First-principles data

[r2SCAN meta-GGA] Lu2Ni9Al [Cmmm], (010) surface: surface energy = 2.1 J/m2
[r2SCAN meta-GGA] Zr3BN5 [P21/c]: net moment = 0.0 μB/atom
[r2SCAN meta-GGA] BaTiO [I4/mmm, no. 139]: energy of formation = -1.7 eV/atom
[r2SCAN meta-GGA] Ba(O₂)₃ [C2/c, no. 15]: gain of the lowest order found, collinear or not, over the try's own = 0.0 meV per magnetic atom, gain of a non-collinear order with the crystal held = 0.0 meV per magnetic atom, gain of a non-collinear order over the lowest collinear one = 0.0 meV per magnetic atom, gain of a non-coplanar order over the lowest flat or collinear one = 0.0 meV per magnetic atom, lead of the lowest order, collinear or not, over parallel spins = 0.0 meV per magnetic atom, magnetisation with spins free to turn = 0.41 T
[the learned potential PET-MAD, at its own relaxed structure and not DFT's] SnAs [I41md]: volume in a learned potential, at its own relaxed structure = 24.39 Å³ per atom, formation energy in a learned potential, at its own relaxed structures = 0.181 eV per atom, energy above rivals in a learned potential, at its own relaxed structures = 240 meV per atom
[r²SCAN+rVV10] HfSbSiSe₆ [Cm, no. 8]: density = 5.14 g/cm³, energy above competing phases = 70 meV/atom, cohesive energy = 4.09 eV/atom
[r2SCAN meta-GGA] V₃FeNi₂Si₃(102) surface [Amm2, no. 38]: surface energy = 2.3 J/m2
[r2SCAN meta-GGA] CuGe₃ [P6₃/mmc, no. 194]: density = 5.89 g/cm³, energy above competing phases = 279 meV/atom, cohesive energy = 3.60 eV/atom, states at Fermi level = 0.27 per eV per atom
[r2SCAN meta-GGA] Co8Sn [I4/mmm]: energy of formation = 0.1 eV/atom
[r2SCAN meta-GGA] Sr3WCr2MnCu2 [P-3m1]: energy of formation = 0.0 eV/atom
[r2SCAN meta-GGA] Ag₂TaXeF₁₁ [C2/c, no. 15]: net moment = 0.0 μB/atom
[r2SCAN meta-GGA] Cu₂O₃ [Fdd2, no. 43]: energy of formation = -0.6 eV/atom
[r2SCAN meta-GGA] NiPd₃S [R3̄c, no. 167]: volume = 14 Å³/atom
[r2SCAN meta-GGA] Nb₈Fe₁₅Ru [R3̄m, no. 166]: bulk modulus = 180 GPa
[r2SCAN meta-GGA] Hf₂Zr₂Mo₃Mn₅ [R3̄m, no. 166]: density = 8.99 g/cm³, energy above competing phases = 32 meV/atom, cohesive energy = 4.90 eV/atom, states at Fermi level = 0.67 per eV per atom
[r2SCAN meta-GGA] NbWMn₆ [P4/nmm, no. 129]: volume = 15 Å³/atom